Q: What does DFT (PBEsol) give for Fe2Mn (space group C2/m, No. 12) (ε_biax = -2.4% in the (010) plane)?
A: The unit cell dimension a is 7.529 angstrom, the lattice constant b is 3.516 angstrom, the length of lattice vector c is 2.391 angstrom, the D_calc is 9.154 g/cm^3, the ⟨dNN⟩ is 2.383 angstrom and the shortest Mn–neighbor distance in the first coordination shell is 2.383 angstrom.

Q: What does Stillinger-Weber (force field) give for Hg4STe2Se (space group Pmm2, No. 25)?
A: The lowest ω_opt(Γ) (< 0 if imaginary) is 40.96 cm^-1.